DFT results

We ran PBEsol+SOC on a Cu-on-Ni substitution (16-fold site) in AuBe5-type UNi5 (1 in 20) (remark: doubtful: the moment doesn't fit the electron count, so bands are partly filled on this k-mesh) and found that its net spin moment of the cell is 0.597 μB, its largest spin moment on one atom is 0.327 μB and its largest orbital moment on one atom, in size is 0.261 μB.